With LDA, we obtain for ZrReSe3Te (space group P3m1) (at 6 GPa) an average DOS within approximately ±0.2 eV of the Fermi level of 0.743 states/eV per atom. With vdW-DF-cx, we obtain for In2AuAlSb4 (indium gold aluminum antimonide) (space group P-4m2) (on the lattice of In2GaAlSb4) an average DOS within approximately ±0.2 eV of the Fermi level of 0.436 states/eV per atom. With GGA-PBE, we obtain for the Nb-Ni-Al compound NbNiAl2 (space group I-4m2) (+4.5% shear strain between [110] and [001]) an average DOS within approximately ±0.2 eV of the Fermi level of 0.834 states/eV per atom and a mean magnitude of the group velocity on the Fermi surface of 2.916 10⁵ m/s. With GGA-PBE, we obtain for YS (space group Fm-3m) (on the lattice of ScS) an average DOS within approximately ±0.2 eV of the Fermi level of 0.379 states/eV per atom and a mean magnitude of the group velocity on the Fermi surface of 10.16 10⁵ m/s. Calculations on D022 VPt3 (space group I4/mmm) with LDA yield an average DOS within approximately ±0.2 eV of the Fermi level of 1.030 states/eV per atom, a mean magnitude of the group velocity on the Fermi surface of 2.842 10⁵ m/s and a maximum site-projected spin moment of 0.001 μB. When VPt3 (phase not stated) is measured, the ordered moment is 1 μB (for V, 1.7 K, atomically ordered). With AM05, we obtain for TiPt2PdSi4 (titanium platinum palladium silicide) (space group Pm) (-4.5% biaxial strain in the (001) plane, other dimensions held) an average DOS within approximately ±0.2 eV of the Fermi level of 0.547 states/eV per atom. With LDA, we obtain for ordered NiGe0.25Si0.75 (space group Pm) (+1.5% uniaxial strain along [001], other dimensions held) an average DOS within approximately ±0.2 eV of the Fermi level of 0.281 states/eV per atom, a strain energy Es of 2.035 meV/atom and a σ (uniaxial, tension positive) of 3.541 GPa. With GGA-PBEsol, we obtain for the Ru-Rh compound Ru2Rh (space group Cmcm) (-3% biaxial strain in the (100) plane) an average DOS within approximately ±0.2 eV of the Fermi level of 0.790 states/eV per atom, a strain energy Es of 55.49 meV/atom and a mean in-plane stress σ∥ (positive = tensile) of -22.52 GPa. Calculations on the Ag-Cu-Ni-Sn compound AgCuNiSn (space group Pmm2) (-3% uniaxial strain along [001]) with GGA-PBE yield an average DOS within approximately ±0.2 eV of the Fermi level of 0.445 states/eV per atom, a strain energy Es of 3.776 meV/atom and a σ (uniaxial, tension positive) of -2.537 GPa. With GGA-PBEsol, we obtain for ScYN2 (space group I41/amd) (on the lattice of ScInN2) an average DOS within approximately ±0.2 eV of the Fermi level of 0.021 states/eV per atom. Calculations on LiPtF6 (lithium platinum fluoride) (space group R-3) (+1.5% biaxial strain in the (0001) plane, other dimensions held) with GGA-PBE yield an average DOS within approximately ±0.2 eV of the Fermi level of 0.996 states/eV per atom, a strain energy Es of 1.047 meV/atom and a mean in-plane stress σ∥ (positive = tensile) of 0.596 GPa. Calculations on RuNiGe2 (space group Pmc21) with GGA-PBE (remark: doubtful) yield an average DOS within approximately ±0.2 eV of the Fermi level of 0.193 states/eV per atom. Calculations on sulphur (space group R-3m) with PBE+D3(BJ) yield an average DOS within approximately ±0.2 eV of the Fermi level of 0.441 states/eV per atom, a mean magnitude of the group velocity on the Fermi surface of 14.96 10⁵ m/s and an energy per atom referenced to the Pm-3m structure of -3.29 meV/atom. With GGA-PBEsol, we obtain for the Na-Bi compound NaBi (space group P4/mmm) an average DOS within approximately ±0.2 eV of the Fermi level of 0.350 states/eV per atom and a mean magnitude of the group velocity on the Fermi surface of 11.27 10⁵ m/s. With LDA, we obtain for hexagonal manganese antimonide (remark: not the ground state) an average DOS within approximately ±0.2 eV of the Fermi level of 1.184 states/eV per atom, a mean magnitude of the group velocity on the Fermi surface of 2.874 10⁵ m/s and a maximum site-projected spin moment of 2.844 μB. When it is measured, the ordered moment is 3.3 μB (powder, for Mn, 293 K, form factor extrapolated to H = 0, neutron diffraction). Calculations on the Ta-W-Mo-Ru compound TaWMoRu (space group F-43m) (+3% biaxial strain in the (001) plane, other dimensions held) with AM05 yield an average DOS within approximately ±0.2 eV of the Fermi level of 0.815 states/eV per atom, a mean magnitude of the group velocity on the Fermi surface of 3.656 10⁵ m/s, a strain energy Es of 52.94 meV/atom and a mean in-plane stress σ∥ (positive = tensile) of 17.36 GPa. Calculations on the Ni-Ag-Cu-Sn compound Ni4AgCuSn2 (space group R-3m) (+1.5% uniaxial strain along [0001]) with GGA-PBE yield an average DOS within approximately ±0.2 eV of the Fermi level of 0.586 states/eV per atom, a strain energy Es of 1.877 meV/atom and a σ (uniaxial, tension positive) of 2.592 GPa. Calculations on Re3Mn3In2C2 (rhenium manganese indium carbide) (space group P-4m2) (-1.5% biaxial strain in the (001) plane) with SCAN (remark: not the ground state) yield an average DOS within approximately ±0.2 eV of the Fermi level of 0.688 states/eV per atom, a DOS spin polarization near EF of -26.12 % and a maximum site-projected spin moment of 3.173 μB. With LDA, we obtain for Pb2SiC (space group P-6m2) an average DOS within approximately ±0.2 eV of the Fermi level of 0.689 states/eV per atom. With revTPSS, we obtain for Ti5C2N3 (space group I4/mmm) (-0.5% biaxial strain in the (110) plane) an average DOS within approximately ±0.2 eV of the Fermi level of 0.323 states/eV per atom. Calculations on Ge2C3 (space group R-3m) (at 4.5 GPa) with rVV10 yield an average DOS within approximately ±0.2 eV of the Fermi level of 0.167 states/eV per atom. With TPSS, we obtain for ordered PtSi0.25Ge0.75 (space group Pm) an average DOS within approximately ±0.2 eV of the Fermi level of 0.249 states/eV per atom. With LDA, we obtain for platinum silicide (space group P2_13) an average DOS within approximately ±0.2 eV of the Fermi level of 0.241 states/eV per atom. Calculations on iridium monosilicide (space group Pm-3m) with WC yield an average DOS within approximately ±0.2 eV of the Fermi level of 1.134 states/eV per atom and a mean magnitude of the group velocity on the Fermi surface of 3.454 10⁵ m/s. With GGA-PBE, we obtain for the Ir-Co-Ni-Al compound IrCo2NiAl4 (space group Pmmm) an average DOS within approximately ±0.2 eV of the Fermi level of 0.421 states/eV per atom, a DOS spin polarization near EF of 13.50 % and a maximum site-projected spin moment of 0.427 μB. With GGA-PBE, we obtain for WCrGe2Si2 (space group Amm2) (+2% biaxial strain in the (100) plane, other dimensions held) (remark: doubtful) an average DOS within approximately ±0.2 eV of the Fermi level of 0.213 states/eV per atom. Calculations on the Au-In compound AuIn (space group Cm) with GGA-PBE yield an average DOS within approximately ±0.2 eV of the Fermi level of 0.366 states/eV per atom. With LDA, we obtain for ordered Si0.5Ge0.5 (space group I-4m2) an average DOS within approximately ±0.2 eV of the Fermi level of 0.351 states/eV per atom and a mean magnitude of the group velocity on the Fermi surface of 13.44 10⁵ m/s. Calculations on MoCo2Ge (molybdenum cobalt germanide) (space group Fm-3m) with r²SCAN yield an average DOS within approximately ±0.2 eV of the Fermi level of 0.305 states/eV per atom, a mean magnitude of the group velocity on the Fermi surface of 2.654 10⁵ m/s, a DOS spin polarization near EF of 96.58 % and a maximum site-projected spin moment of 1.453 μB. With rSCAN, we obtain for zirconium diantimonide (space group Fddd) an average DOS within approximately ±0.2 eV of the Fermi level of 0.621 states/eV per atom. Calculations on the Ir-Cu-Al compound IrCuAl2 (space group P6_3mc) with optB88-vdW yield an average DOS within approximately ±0.2 eV of the Fermi level of 0.429 states/eV per atom. With LDA (VWN), we obtain for ordered Ta0.5Nb0.5C (space group P-6m2) (+2.4% biaxial strain in the (11-20) plane) an average DOS within approximately ±0.2 eV of the Fermi level of 0.870 states/eV per atom and a mean magnitude of the group velocity on the Fermi surface of 3.265 10⁵ m/s.